DFT results

amorphous multicomponent oxide with In, Ga and Zn cations in a mole ratio of 5:1:3, O atom (neighbours Ga at 1.83 Å (which has 4 O), Zn at 1.96 Å (4 O), In at 2.19 Å (6 O), In at 2.40 Å (6 O)), no defects, quench #1, broadening = 1 eV, energy calibrated to expt. ZnO peak | r2SCAN with a full core hole (remark: not checked against measurements; a learned potential made the glass) | peak cross-section of the O K-edge absorption (1st of 3 peaks): 1.13 Mb | peak cross-section of the O K-edge absorption (2nd of 3 peaks): 0.88 Mb | peak cross-section of the O K-edge absorption (3rd of 3 peaks): 0.67 Mb
amorphous In-Ga oxide (In:Ga = 1:1), O atom (neighbours Ga at 1.84 Å (which has 5 O), In at 2.10 Å (5 O), In at 2.14 Å (6 O)), defect-free, quenched sample 2, 1 eV broadening, energy scale calibrated to ZnO's measured peak | r2SCAN with half a core hole (remark: not checked against measurements; a learned potential made the glass) | peak cross-section of the O K-edge absorption (1st of 3 peaks): 1.08 Mb | peak cross-section of the O K-edge absorption (2nd of 3 peaks): 1.07 Mb | peak cross-section of the O K-edge absorption (3rd of 3 peaks): 0.74 Mb